First-principles data

## Ag3Sn (Pm-3m, no. 221)
DFT (r2SCAN) results
bulk modulus K: 89 GPa

## Ni2SnO4 (Fd-3m, no. 227)
hybrid DFT (HSE06) results
remark: not the ground state
hole effective mass (harmonic mean over directions): 1.852 m_e
isotropic shear modulus μ (Hill approximation): 63.05 GPa
Young's modulus (Voigt–Reuss–Hill average): 169.7 GPa
second-order elastic constant C11: 235.6 GPa
second-order elastic constant C12: 158.0 GPa
second-order elastic constant C44: 87.33 GPa

## Bi2GeSb2Te7 (P-3m1, no. 164)
rVV10 results
bulk modulus K: 35 GPa

## antifluorite K2Te, uniaxial [001] strain of +4.5%, laterally clamped
SCAN results
ΔE vs. the undeformed cell: 4.621 meV/atom
uniaxial stress (+ tensile, − compressive): 1.080 GPa

## γ-InSe (R3m, no. 160), under uniaxial strain of -1.5% in the [1-100] direction
PBEsol+D3 results
calculated min. direct gap: 0.302 eV
lab value: unstrained InSe (rhombohedral, R3m): smallest direct gap 1.35 eV

## Mg3V2O8 (Cmce, no. 64), (100) plane strained biaxially by +1.5%, remaining dimensions unchanged
DSH results
calculated min. direct gap: 6.775 eV
lab value: unstrained Mg3V2O8 (Cmce): optical gap 3.85 eV (fundamental absorption boundary, optical absorption)

## SrRhAl6 (P4/mmm, no. 123)
DFT (r2SCAN) results
atomic volume: 20 Å3/atom

## Al2SiS (I-42d, no. 122)
DFT (PBEsol) results
remark: without LO-TO splitting
highest phonon wavenumber at q = 0 (without LO–TO splitting): 465 cm^-1

## In3GaP3Bi (Pmm2, no. 25)
DFT (r2SCAN) results
E_form: -0.2 eV per atom

## Na3TaSSe3 (R3m)
DFT (r2SCAN) results
highest Γ-point phonon frequency of the simulation cell: 423.5 cm^-1

## TaGeSi (P4/mmm, no. 123)
vdW-DF2 results
atomic volume: 17 Å3/atom

## I4Br3F (Imm2)
rVV10 results
isotropic shear modulus μ (Hill approximation): 6.24 GPa
Young's modulus (Voigt–Reuss–Hill average): 16.28 GPa
highest Γ-point phonon frequency of the simulation cell: 272.9 cm^-1
mixing energy relative to IBr and IF in the Cmcm structure: -2.343 meV/atom
Poisson's ratio νH in the Hill approximation: 0.305